Simulation summary

A Zn atom (bonded to 5 O at 1.97 to 2.20 Å) (the lower in coupling of 2 such) in glassy InGaZnO4 (undefected host, quenched structure no. 7) was studied in r2SCAN (remark: such values missed their lab check; a learned potential made the glass), where its C_Q (e²qQ/h) of ⁶⁷Zn equals 11.3 MHz and its quadrupolar asymmetry parameter η_Q equals 0.71.
The reaction [C2H3O2]* + Mo(C6H6)2 → [C2H3O2]Mo(C6H6)* + C6H6 at a full inhibitor layer of acetic acid (bound by AcOH + NH2* → C2H3O2* + NH3; 4.3 per nm²) on amorphous Si3N4 with 4.3×10¹⁴ cm⁻² NH2 and 4.3×10¹⁴ cm⁻² NH (supercell area of 1.16 nm²) was studied in rev-vdW-DF2//r2SCAN+rVV10 (remark: not checked against measurements; a structure isn't fully relaxed; from a constrained structure, not a true saddle; its edge-sharing tetrahedra may be unusually reactive; one patch of a glass that a learned potential made; the slab has a lower form; the true top may be higher), where its TS energy relative to separated reactants equals 0.13 eV.